First-principles data

According to PBEsol, a 2-atom Sb cluster on Rh(111) (lowest form found, unreacted with the surface) (remark: the same calculation in r2SCAN+rVV10 missed its lab check) has a binding energy per atom against isolated adatoms (positive if bound) of 0.01 eV, an energy to detach one atom as an isolated adatom of 0.02 eV and a binding energy per atom against free atoms (positive if bound) of 5.01 eV. At the harmonic transition-state theory on RPBE//rev-vdW-DF2 level, the splitting of adsorbed SiCl₄ into adsorbed SiCl₃ and one chlorine adatom on Si-terminated NbSi₂(10-12) with silicon predeposited at an areal density of 13.7 atoms/nm² (surface cell area 1.53 nm²) (remark: the layer has a lower arrangement that the search missed; may be too fast, as any rise to the separated fragments isn't counted) shows a log10 of the reaction probability per collision from the gas (300 °C) of -11.2. According to DD-PBE0 on HSE06 geometries, Al on Si's site next to interstitial H in ZrSiO4 (I41/amd) (charge +1, spin 1/2, about C1 symmetry, nucleus: O with 1 Si at 1.64 Å and 2 Zr at 2.19 to 2.32 Å, 2.79 Å from the atom with the most spin) has an isotropic ¹⁷O hyperfine coupling a of -4.04 MHz, an axial ¹⁷O hyperfine coupling b (A∥ = a + 2b) of -4.06 MHz, a quadrupole coupling eQVzz/h of ¹⁷O of -2.33 MHz and a net spin on the atom (in its Voronoi cell) of 0.021 electrons. According to r2SCAN+rVV10, the reaction O(surface) + Br2(g) → 2 Br(surface) + 1/2 O2(g) on SrO-terminated (001) face of tetragonal SrTiO₃, bare to begin with, after each of 2.5 O per nm² is replaced by 2 Br (1.21 nm² surface cell) (remark: not checked against measurements; a rebuilt layer, which a real surface needn't reach) has a mean reaction energy (from zero up to this coverage) of -1.83 eV.